formula & space group & system & method & Mn displacement from the ideal lattice site [Å] \\
\hline
3C-silicon carbide & - & Mn$_{Si}$ defect, charge +1, 2 unpaired electrons & r2SCAN & 0.00 \\
C (carbon) & Fd-3m & Mn substitutional, defect charge +1, spin magnetic moment 2 μ$_B$ & r2SCAN & 0.01 \\